Simulation summary

## O_i near the a-Al2O3/a-InGaZnO4 interface, 0.8 Å into the amorphous InGaZnO4 from interface 1, bonded to 1 O at charge +2, bonded to 1 Al + 1 Ga + 1 Zn at charge -2
DFT-HSE06 results
remark: one site in one model; this method missed its lab check
isotropic O-17 hyperfine coupling constant of the atom with the largest spin density, charge state +2: -40.9 MHz

## a Ga vacancy with added 2 H near the interface of amorphous SiO2 on amorphous InGaZnO4, 2.6 Å into the amorphous InGaZnO4 from interface 1
DFT-HSE06 results
remark: one site in one model; this method missed its lab check
isotropic O-17 hyperfine coupling constant of the atom with the largest spin density, charge state +4: -63.1 MHz

## O_i near the a-HfO2/a-SiO2 interface, 0.3 Å into the amorphous HfO2 from interface 2, bonded to 2 O at charge +2, bonded to 1 Hf + 1 Si at charge -2
DFT-HSE06 results
remark: one site in one model; the defect moves or rebonds away from this site; this method missed its lab check
isotropic O-17 hyperfine coupling constant of the atom with the largest spin density, charge state -1: -33.1 MHz

## V_O–S complex near the a-Al2O3/a-InGa3Zn2O8 interface, 0.3 Å into the amorphous InGa3Zn2O8 from interface 1
DFT-HSE06 results
remark: one site in one model; this method missed its lab check
isotropic O-17 hyperfine coupling constant of the atom with the largest spin density, charge state +1: -68.9 MHz

## H_i near the a-HfO2/a-InGa3Zn2O8 interface, 0.6 Å into the amorphous InGa3Zn2O8 from interface 2, bonded to 1 O at charge +1, bonded to 1 Ga + 1 Hf at charge -1
DFT-HSE06 results
remark: one site in one model; this method missed its lab check
isotropic O-17 hyperfine coupling constant of the atom with the largest spin density, charge state 0: -45.3 MHz